When Pt2Te3 on 4H-SiC(0001) is calculated with r2SCAN, the γ<sub>int</sub> is 0.73 J/m².
We ran r²SCAN+rVV10 on the Pd<sub>4</sub>Se(100) (P-42<sub>1</sub>c)/GaF<sub>3</sub>(10-11) (R-3c) interface and found that its shortest nearest-neighbour distance across the interface is 2.13 Å and its interfacial dipole energy is -3.32 eV.
We ran r²SCAN+rVV10 with HSE06 band edges on a Pd(100) (Fm-3m)/AgLaOS(102) (P4/nmm) stack (remark: this method failed a lab check: a barrier's change between two metals on one substrate) and found that its Schottky barrier to the conduction band is 1.27 eV and its Schottky barrier to the valence band is 1.12 eV.
We ran r2SCAN on crystalline HfAlC2 on amorphous Al2O3 with 7 O/nm² between them (remark: a learned potential made the glass) and found that its work function of the separated electrode is 5.366 eV.
When the OsB<sub>2</sub>/Ge(001) interface is calculated with r2SCAN, the γ<sub>int</sub> is 1.73 J/m².
We ran r²SCAN+rVV10 with HSE06 band edges on a VH<sub>2</sub>(110) (Fm-3m)/GeO<sub>2</sub>(110) (P4<sub>2</sub>/mnm) stack (remark: this method failed a lab check: a barrier's change between two metals on one substrate) and found that its Schottky barrier to the conduction band is 0.75 eV and its Schottky barrier to the valence band is 3.00 eV.
We ran HSE06+SOC on Al0.0625Ga0.9375As/Al0.5625Ga0.4375As on GaAs(001) and found that its ΔE<sub>c</sub> (Al<sub>0.5625</sub>Ga<sub>0.4375</sub>As relative to Al<sub>0.0625</sub>Ga<sub>0.9375</sub>As) is 0.293 eV, its ΔE<sub>v</sub> (Al<sub>0.0625</sub>Ga<sub>0.9375</sub>As relative to Al<sub>0.5625</sub>Ga<sub>0.4375</sub>As) is 0.290 eV, its computed E<sub>g</sub>(Al<sub>0.0625</sub>Ga<sub>0.9375</sub>As) is 1.373 eV and its computed E<sub>g</sub>(Al<sub>0.5625</sub>Ga<sub>0.4375</sub>As) is 1.956 eV.
We ran r²SCAN+rVV10 with HSE06 band edges on a Pt<sub>2</sub>Si(112) (I4/mmm)/SnO<sub>2</sub>(100) (P4<sub>2</sub>/mnm) stack (remark: this method failed a lab check: a barrier's change between two metals on one substrate) and found that its Schottky barrier to the conduction band is 0.04 eV and its Schottky barrier to the valence band is 2.82 eV.
We ran r²SCAN+rVV10 with HSE06 band edges on the Al<sub>2</sub>O<sub>3</sub>(100) (C2/m)/Rb<sub>2</sub>HgO<sub>2</sub>(001) (I4/mmm) heterojunction and found that its ΔE<sub>v</sub> (Al<sub>2</sub>O<sub>3</sub> relative to Rb<sub>2</sub>HgO<sub>2</sub>) is -3.23 eV and its ΔE<sub>c</sub> (Al<sub>2</sub>O<sub>3</sub> relative to Rb<sub>2</sub>HgO<sub>2</sub>) is 0.01 eV.
When F-43m ZnS(110) on P-4m2 Ga2AsP(100) [zincblende (110)], fit 3 is calculated with HSE06 (remark: this method missed its lab check), the ΔE<sub>v</sub> (ZnS relative to Ga<sub>2</sub>AsP) is -1.48 eV and the ΔE<sub>c</sub> (ZnS relative to Ga<sub>2</sub>AsP) is 0.16 eV.
We ran HSE06 on N substituting for Ge at the NiGe(010)/Ge(001) interface (1.55×10¹⁴ per cm²) (remark: another sort of site lies lower; a coarse k-mesh; an idealized interface; the same calculation in r2SCAN failed its lab check) and found that its change in electron barrier height upon doping is 0.03 eV.
We ran r2SCAN on the Zr<sub>2</sub>Si/Si(111) interface, with interfacial Pd and found that its γ<sub>int</sub> is 0.40 J/m².
When the CaSnO<sub>3</sub>(10-14) (R-3)/BiInO<sub>3</sub>(100) (Pna2<sub>1</sub>) interface is calculated with r²SCAN+rVV10, the work of separation W<sub>sep</sub> is 2.00 J/m², the shortest nearest-neighbour distance across the interface is 2.09 Å and the interfacial dipole energy is -0.62 eV.
We ran r²SCAN+rVV10 on the BN(110) (F-43m)/C(110) (Fd-3m) heterojunction (remark: this method missed its lab check) and found that its ΔE<sub>c</sub> (BN relative to C) is -0.97 eV.
When the Co<sub>2</sub>MnGa(100) (Fm-3m)/BaZrO<sub>3</sub>(100) (Pm-3m) interface is calculated with r²SCAN+rVV10, the shortest nearest-neighbour distance across the interface is 1.93 Å and the interfacial dipole energy is 0.87 eV.
When NiAl on Ga2AsP(001) is calculated with r²SCAN with HSE06 band edges (remark: this method failed a lab check: a barrier's change between two contacts on one III–V crystal; this method failed a lab check: a barrier's change between two nitrides or other such compounds on Si or Ge), the Schottky barrier to the conduction band is 1.14 eV and the Schottky barrier to the valence band is 0.67 eV.
When the ZnO(10-10) (P6<sub>3</sub>mc)/ZnGeN<sub>2</sub>(100) (Pna2<sub>1</sub>) heterojunction is calculated with r²SCAN+rVV10 with HSE06 band edges, the ΔE<sub>v</sub> (ZnO relative to ZnGeN<sub>2</sub>) is -0.83 eV and the ΔE<sub>c</sub> (ZnO relative to ZnGeN<sub>2</sub>) is -1.57 eV.
We ran r²SCAN with HSE06 band edges on the Ni<sub>3</sub>B/GaN(10-10) interface (remark: this method failed its lab check) and found that its Schottky barrier to the conduction band is 1.03 eV and its Schottky barrier to the valence band is 2.12 eV.
We ran HSE06+SOC on the In<sub>0.75</sub>Ga<sub>0.25</sub>As<sub>0.375</sub>P<sub>0.625</sub>/InAs<sub>0.375</sub>P<sub>0.625</sub> heterojunction (substrate: InP(110)) and found that its ΔE<sub>c</sub> (InAs<sub>0.375</sub>P<sub>0.625</sub> relative to In<sub>0.75</sub>Ga<sub>0.25</sub>As<sub>0.375</sub>P<sub>0.625</sub>) is 0.004 eV, its ΔE<sub>v</sub> (In<sub>0.75</sub>Ga<sub>0.25</sub>As<sub>0.375</sub>P<sub>0.625</sub> relative to InAs<sub>0.375</sub>P<sub>0.625</sub>) is -0.048 eV, its computed E<sub>g</sub>(In<sub>0.75</sub>Ga<sub>0.25</sub>As<sub>0.375</sub>P<sub>0.625</sub>) is 1.021 eV and its computed E<sub>g</sub>(InAs<sub>0.375</sub>P<sub>0.625</sub>) is 0.977 eV.
When Ti3SiC2 on Ge(001) is calculated with r2SCAN, the γ<sub>int</sub> is -0.41 J/m².
When P63/mmc Ta4AlC3(0001) on R-3c FeBO3(0001) is calculated with r²SCAN+rVV10, the shortest nearest-neighbour distance across the interface is 1.74 Å and the interfacial dipole energy is -1.86 eV.
When the SiC(110) (F-43m)/LuN(100) (Fm-3m) heterojunction is calculated with r²SCAN+rVV10 with HSE06 band edges, the ΔE<sub>v</sub> (SiC relative to LuN) is -0.66 eV and the ΔE<sub>c</sub> (SiC relative to LuN) is 0.50 eV.
We ran r2SCAN on the Zr<sub>3</sub>Ni/a-ZrO<sub>2</sub> interface (remark: a learned potential made the glass) and found that its work function of the separated electrode is 3.517 eV and its unrelaxed W<sub>ad</sub> is 3.927 J/m².
When a TaO<sub>2</sub>(100) (P4<sub>2</sub>/mnm)/Sr<sub>3</sub>GaN<sub>3</sub>(0001) (P6<sub>3</sub>/m) stack is calculated with r²SCAN+rVV10 with HSE06 band edges (remark: this method failed a lab check: a barrier's change between two metals on one substrate), the Schottky barrier to the conduction band is -0.33 eV and the Schottky barrier to the valence band is 1.75 eV.
When the In<sub>3</sub>Pd/a-HfO<sub>2</sub> interface is calculated with r2SCAN (remark: a learned potential made the glass), the work function of the separated electrode is 4.012 eV and the unrelaxed W<sub>ad</sub> is 0.514 J/m².
When TiGe2 on CdTe(001) is calculated with r2SCAN, the γ<sub>int</sub> is 0.89 J/m².
We ran HSE06 on Mo(110)/4H-SiC(0001) interface with O on the C site (1.22×10¹⁴ per cm²) (remark: an idealized interface; the same calculation in r2SCAN failed its lab check on Si and Ge) and found that its relative energy of the dopant substituting for C in the fourth 4H-SiC atomic layer, referenced to the main interface site is 1.86 eV and its relative energy of a dopant substituting for C in the 2nd atomic layer of 4H-SiC (main interface site = 0) is 0.00 eV.
When the AlSb(110) (F-43m)/InGaSb<sub>2</sub>(100) (P-4m2) [zincblende (110)] interface, fit 2 is calculated with r²SCAN+rVV10, the ideal work of separation is 1.35 J/m², the smallest atom-to-atom distance between the two slabs is 2.67 Å and the dipole at the interface is -0.03 eV.
We ran a dielectric-dependent hybrid+SOC on SrSn0.25Ti0.75O3/CaTiO3 on SrTiO3(001) (remark: this method failed a lab check: barrier for electrons) and found that its ΔE<sub>c</sub> (CaTiO<sub>3</sub> relative to SrSn<sub>0.25</sub>Ti<sub>0.75</sub>O<sub>3</sub>) is 0.108 eV.
When the Mo<sub>3</sub>Nb/a-Al<sub>2</sub>O<sub>3</sub> interface is calculated with r2SCAN (remark: a learned potential made the glass), the work function of the separated electrode is 3.868 eV and the unrelaxed W<sub>ad</sub> is 2.482 J/m².
When monolayer SnS2 on Ru(0001) is calculated with r²SCAN+rVV10 (remark: the sheet didn't stay whole), the work per unit area to rigidly separate the interface is 6.152 J/m², the interlayer spacing at the contact is 1.789 Å, the contact work function is 5.140 eV and the ΔE<sub>vac</sub> on adding the sheet is 0.745 eV.
We ran a dielectric-dependent hybrid+SOC on the β-Ga<sub>2</sub>O<sub>3</sub>/β-Al<sub>0.5</sub>In<sub>0.25</sub>Ga<sub>1.25</sub>O<sub>3</sub> heterojunction (substrate: β-In<sub>0.25</sub>Ga<sub>1.75</sub>O<sub>3</sub>(010)) (remark: this method failed a lab check: barrier for holes) and found that its ΔE<sub>v</sub> (β-Ga<sub>2</sub>O<sub>3</sub> relative to β-Al<sub>0.5</sub>In<sub>0.25</sub>Ga<sub>1.25</sub>O<sub>3</sub>) is -0.043 eV.